Calculated properties

Fe2NiPt3 [P4/mmm] / r2SCAN / Fe 3d orbital occupancy per atom 6.5 / mean energy of the filled iron 3d states measured from the Fermi level -3.31 eV / Ni 3d orbital occupancy per atom 8.7 / mean energy of the filled nickel 3d states measured from the Fermi level -2.01 eV / Pt 5d orbital occupancy per atom 9.0 / mean energy of the filled platinum 5d states measured from the Fermi level -3.78 eV
LaY2Fe [Pnma] / r2SCAN / La 5d orbital occupancy per atom 2.6 / mean energy of the filled lanthanum 5d states measured from the Fermi level -1.43 eV / La 4f orbital occupancy per atom 0.2 / mean energy of the filled lanthanum 4f states measured from the Fermi level -1.16 eV / Y 4d orbital occupancy per atom 2.0 / mean energy of the filled yttrium 4d states measured from the Fermi level -1.15 eV
C6H8AgBrN2 [P21/c] / r2SCAN+rVV10 / H 1s orbital occupancy per atom 0.6 / mean energy of the filled hydrogen 1s states measured from the valence band edge -6.44 eV / Br 4p orbital occupancy per atom 5.6 / mean energy of the filled bromine 4p states measured from the valence band edge -1.68 eV
K2TiSi3O9 [R3] / r2SCAN / K 3p orbital occupancy per atom 6.0 / mean energy of the filled potassium 3p states measured from the valence band edge -11.29 eV / Ti 3d orbital occupancy per atom 1.9 / mean energy of the filled titanium 3d states measured from the valence band edge -3.04 eV / Si 3p orbital occupancy per atom 0.9 / mean energy of the filled silicon 3p states measured from the valence band edge -4.19 eV
Mo2Te3Se [Pm] / r2SCAN+rVV10 / Mo 4d orbital occupancy per atom 5.3 / mean energy of the filled molybdenum 4d states measured from the Fermi level -2.86 eV / Te 5s orbital occupancy per atom 1.8 / mean energy of the filled tellurium 5s states measured from the Fermi level -11.53 eV / Te 5p orbital occupancy per atom 4.1 / mean energy of the filled tellurium 5p states measured from the Fermi level -3.21 eV
LaY2ScIn4 [R-3m] / r2SCAN / Sc 3d orbital occupancy per atom 1.8 / mean energy of the filled scandium 3d states measured from the Fermi level -1.46 eV / In 5s orbital occupancy per atom 1.2 / mean energy of the filled indium 5s states measured from the Fermi level -5.74 eV / In 5p orbital occupancy per atom 2.2 / mean energy of the filled indium 5p states measured from the Fermi level -2.10 eV
K2PmHoTe4 [P2/m] / r2SCAN+rVV10 / K 3p orbital occupancy per atom 6.0 / mean energy of the filled potassium 3p states measured from the valence band edge -13.76 eV / Pm 5d orbital occupancy per atom 1.9 / Ho 5d orbital occupancy per atom 1.8 / Te 5s orbital occupancy per atom 1.7 / mean energy of the filled tellurium 5s states measured from the valence band edge -10.11 eV
RuIrTe4 [P2/m] / r2SCAN / Te 5p orbital occupancy per atom 4.0 / mean energy of the filled tellurium 5p states measured from the Fermi level -4.67 eV
HfNiPdSn [F-43m] / r2SCAN / Hf 5d orbital occupancy per atom 3.1 / mean energy of the filled hafnium 5d states measured from the Fermi level -3.04 eV / Ni 3d orbital occupancy per atom 8.9 / mean energy of the filled nickel 3d states measured from the Fermi level -1.87 eV / Pd 4d orbital occupancy per atom 9.3 / mean energy of the filled palladium 4d states measured from the Fermi level -4.07 eV
K2HfTeSe2 [Cmcm] / r2SCAN+rVV10 / K 3p orbital occupancy per atom 6.0 / mean energy of the filled potassium 3p states measured from the valence band edge -14.03 eV / Hf 5d orbital occupancy per atom 2.8 / Te 5s orbital occupancy per atom 1.8 / mean energy of the filled tellurium 5s states measured from the valence band edge -9.89 eV / Te 5p orbital occupancy per atom 4.8
Tl2AgNbSe4 [Fddd] / r2SCAN+rVV10 / Tl 6s orbital occupancy per atom 1.9 / mean energy of the filled thallium 6s states measured from the valence band edge -4.40 eV / Tl 6p orbital occupancy per atom 0.9 / Ag 4d orbital occupancy per atom 9.7 / mean energy of the filled silver 4d states measured from the valence band edge -3.75 eV / Nb 4d orbital occupancy per atom 4.0
Pt3P2S8 [P-3m1] / r2SCAN+rVV10 / Pt 5d orbital occupancy per atom 8.7 / mean energy of the filled platinum 5d states measured from the valence band edge -2.32 eV / P 3p orbital occupancy per atom 2.8 / S 3p orbital occupancy per atom 4.4 / mean energy of the filled sulfur 3p states measured from the valence band edge -3.47 eV
YMgPd2In4 [Amm2] / r2SCAN / Y 4d orbital occupancy per atom 2.0 / mean energy of the filled yttrium 4d states measured from the Fermi level -2.43 eV / Pd 4d orbital occupancy per atom 9.3 / mean energy of the filled palladium 4d states measured from the Fermi level -3.47 eV / In 5s orbital occupancy per atom 1.1 / mean energy of the filled indium 5s states measured from the Fermi level -5.99 eV
TiMoRe [Cmcm] / r2SCAN / Ti 3d orbital occupancy per atom 2.8 / mean energy of the filled titanium 3d states measured from the Fermi level -2.03 eV / Mo 4d orbital occupancy per atom 5.2 / mean energy of the filled molybdenum 4d states measured from the Fermi level -2.71 eV / Re 5d orbital occupancy per atom 6.0 / mean energy of the filled rhenium 5d states measured from the Fermi level -2.48 eV
BaRhIrGa2 [I-4m2] / r2SCAN / Ga 4s orbital occupancy per atom 1.3 / mean energy of the filled gallium 4s states measured from the Fermi level -6.73 eV / Ga 4p orbital occupancy per atom 2.3 / mean energy of the filled gallium 4p states measured from the Fermi level -2.85 eV
LuPuO4 [P4/mmm] / r2SCAN+U / Lu 5d orbital occupancy per atom 1.1 / mean energy of the filled lutetium 5d states measured from the valence band edge -3.50 eV / Lu 4f orbital occupancy per atom 14 / mean energy of the filled lutetium 4f states measured from the valence band edge -2.31 eV / Pu 6d orbital occupancy per atom 1.4 / mean energy of the filled plutonium 6d states measured from the valence band edge -4.09 eV
K3Sc2SbTe6 [C2/m] / r2SCAN+rVV10 / K 3p orbital occupancy per atom 6.0 / mean energy of the filled potassium 3p states measured from the valence band edge -14.03 eV / Sc 3d orbital occupancy per atom 1.6 / mean energy of the filled scandium 3d states measured from the valence band edge -1.85 eV / Sb 5s orbital occupancy per atom 1.9 / mean energy of the filled antimony 5s states measured from the valence band edge -8.36 eV
ThMgAsN [R-3m] / r2SCAN / Th 6d orbital occupancy per atom 2.0 / mean energy of the filled thorium 6d states measured from the valence band edge -2.93 eV / Th 5f orbital occupancy per atom 0.6 / mean energy of the filled thorium 5f states measured from the valence band edge -1.50 eV / As 4s orbital occupancy per atom 1.7 / mean energy of the filled arsenic 4s states measured from the valence band edge -9.98 eV
C12H14O7 [P2_1] / r2SCAN+rVV10 / C 2p orbital occupancy per atom 2.5 / mean energy of the filled carbon 2p states measured from the valence band edge -5.43 eV / H 1s orbital occupancy per atom 0.7 / mean energy of the filled hydrogen 1s states measured from the valence band edge -5.19 eV / O 2p orbital occupancy per atom 4.3 / mean energy of the filled oxygen 2p states measured from the valence band edge -4.21 eV
AgInHfTe3 [P21/m] / r2SCAN+rVV10 / Te 5s orbital occupancy per atom 1.8 / mean energy of the filled tellurium 5s states measured from the valence band edge -11.69 eV / Te 5p orbital occupancy per atom 4.4 / mean energy of the filled tellurium 5p states measured from the valence band edge -3.18 eV
K2BaPa2O7 [I4/mmm] / r2SCAN / K 3p orbital occupancy per atom 6.0 / mean energy of the filled potassium 3p states measured from the valence band edge -12.47 eV / Ba 5p orbital occupancy per atom 5.9 / mean energy of the filled barium 5p states measured from the valence band edge -11.30 eV / Pa 6d orbital occupancy per atom 1.7 / mean energy of the filled protactinium 6d states measured from the valence band edge -2.92 eV
Ca2LaGeS4Cl3 [Cmc21] / r2SCAN / La 5d orbital occupancy per atom 1.6 / La 4f orbital occupancy per atom 0.2 / mean energy of the filled lanthanum 4f states measured from the valence band edge -1.59 eV / Ge 4s orbital occupancy per atom 1.2 / mean energy of the filled germanium 4s states measured from the valence band edge -9.39 eV / Ge 4p orbital occupancy per atom 2.2
RaGdB12 [P4/mmm] / r2SCAN / Gd 5d orbital occupancy per atom 1.6 / mean energy of the filled gadolinium 5d states measured from the Fermi level -4.38 eV / Gd 4f orbital occupancy per atom 7.1 / mean energy of the filled gadolinium 4f states measured from the Fermi level -6.39 eV / B 2p orbital occupancy per atom 2.5 / mean energy of the filled boron 2p states measured from the Fermi level -5.43 eV
Ag6InBi [Pmm2] / r2SCAN / Ag 4d orbital occupancy per atom 9.8 / mean energy of the filled silver 4d states measured from the Fermi level -4.98 eV / In 5s orbital occupancy per atom 1.4 / mean energy of the filled indium 5s states measured from the Fermi level -5.86 eV / In 5p orbital occupancy per atom 2.7 / mean energy of the filled indium 5p states measured from the Fermi level -3.08 eV